DFT results

## Al<sub>2</sub>CoPt (No. 4)
r2SCAN meta-GGA results
mean distance from Pt to its 7 nearest neighbours: 2.567 Å
mean distance from Co to its 7 nearest neighbours: 2.534 Å